Compound & Symmetry & Case & Method & Remark & Result \\
\hline
Mn3Fe2IrSi6 & C2/m, #12 & - & PBEsol & doubtful & Voigt-Reuss-Hill Poisson ratio ν_VRH 0.318; speed of sound (longitudinal, polycrystalline) 6.955 km/s \\
C5H12Cl2N4OZn & P-1, #2 & under 1.5 GPa & HSE06+D3(BJ) & - & theoretical band-gap energy 5.72 eV \\
PuNi5 & P6/mmm, #191 & +1% (0001) biaxial strain & LDA & - & DOS within ~0.2 eV of E_F 2.402 states/eV per atom; DOS spin polarization near E_F 79.44 %; largest atomic spin magnetic moment 4.368 Bohr magnetons; strain-induced change in total energy 2.717 meV/atom; ⟨σ_∥⟩ (tension positive) 3.333 GPa \\
KOsOCl4 & C2/m & - & HSE06+D3(BJ) & doubtful: the k-mesh, or the interpolation on it, may be too coarse & largest atomic spin magnetic moment 0.749 Bohr magnetons \\